Simulation summary

Q: What does a mean-field microkinetic model on r²SCAN+rVV10//rev-vdW-DF2 (worse than guessing on published processes) give for the (EtCp)Rh(COD)/N₂H₄ thermal ALD process for Rh on Rh(111) (doses: 10 Pa for 2 s then 100 Pa for 10 s, with 5 s purges, cod: 1,5-cyclooctadiene) (remark: this model missed its lab check; the model has no sink for the precursor's carbon, so any that stays limits growth; the slab's lower magnetic state isn't used)?
A: The lowest temperature of the ALD window (scanned from 50 to 400 °C) is 375 °C.